According to RPBE, the C54 TiSi2(001)/wurtzite AlN(000-1) (N-terminated) coincidence interface with Si at a substitutional Ti site (antisite density one per 0.79 nm², 4:9 coincidence cell, 0.1° rotation, AlN strained by 2.5% and 1.9%, cell setting with a shortest and c longest) (remark: the same calculation in r2SCAN missed its lab check; an idealized interface, with no sites tried inside the AlN; the fracture surfaces are metastable; may depend strongly on the coverage; the conductor would break within itself first; includes a transfer of charge that parted faces wouldn't have) has a change in work of separation per antisite atom from the Rice–Wang model, antisite on the AlN fracture surface, negative for embrittlement of -3.83 eV.